Simulation summary

gas-phase dissociative ionization e⁻ + Ti(tBu)(OMe)3 → Ti(OMe)3⁺ + tBu + 2 e⁻ | ωB97M-V//ωB97X-D3(BJ) (remark: not checked against measurements) | thermochemical threshold at 0 K: 8.74 eV
gas-phase dissociative electron attachment e⁻ + Ni(OH)(iPr-amd) → Ni(iPr-amd)⁻ (rearranged) + OH, iPr-amd: N,N'-diisopropylacetamidinato | r2SCAN-D4//ωB97X-D3(BJ) (remark: not checked against measurements; lacks the spin-orbit correction) | thermochemical threshold at 0 K: 3.55 eV
reaction Fe(CO)3(PF3)(g) + e⁻ → Fe(CO)2(PF3)⁻(g) + CO⁺(g) + e⁻ | B2GP-PLYP-D3(BJ)//ωB97X-D3(BJ) (remark: not checked against measurements; the double hybrid and the other functionals disagree; a ground state's spin is unsure; spin-contaminated; an electronic state is unsure) | thermochemical threshold at 0 K: 15.66 eV
gas-phase dissociative ionization e⁻ + MeSH → SMe⁺ (rearranged) + H + 2 e⁻, parent molecule: methanethiol | PBE0-D3(BJ)//ωB97X-D3(BJ) (remark: not checked against measurements) | thermochemical threshold at 0 K: 11.55 eV
gas-phase ion-pair production with cation rearrangement (e⁻ + AsH2(NiPr2) → AsH2⁻ + NiPr2⁺ + e⁻) | r2SCAN-D4//ωB97X-D3(BJ) (remark: not checked against measurements) | thermochemical threshold at 0 K: 5.48 eV
gas-phase dissociative electron attachment e⁻ + MnEt(CO)4 → Mn(CO)4 + C2H5⁻ | B2GP-PLYP-D3(BJ)//ωB97X-D3(BJ) (remark: not checked against measurements; the double hybrid and the other functionals disagree; a ground state's spin is unsure; spin-contaminated) | thermochemical threshold at 0 K: 3.57 eV
the gas-phase ion-pair formation e⁻ + SnMe3(OSiH3) → SnMe2(OSiH3)⁺ + CH3⁻ + e⁻ | CCSD(T)//ωB97X-D3(BJ) (remark: not checked against measurements) | thermochemical threshold at 0 K: 9.65 eV
gas-phase dissociative ionization e⁻ + TePh2 → TePh⁺ + Ph + 2 e⁻ | PBE0-D3(BJ)//ωB97X-D3(BJ) (remark: not checked against measurements) | thermochemical threshold at 0 K: 10.48 eV